Calculated properties

crystal, system, theory, remark, result, experiment
layered hexagonal AlN, started as P63/mmc, PBE+D3(BJ), doubtful: it includes the strain energy of another functional's geometry, E_form -1.40 eV/atom, "AlN (hexagonal, P63mc): formation enthalpy = -318 kJ/mol (298 K)"
double perovskite Cs2AgInBr6, -, PET-OMat-S (machine-learned potential), -, Hill shear modulus 8.55 GPa; polycrystalline Young's modulus (Hill) 22.74 GPa; c11 31.79 GPa; c12 17.57 GPa; c44 9.67 GPa; Poisson's ratio (Hill) 0.330, -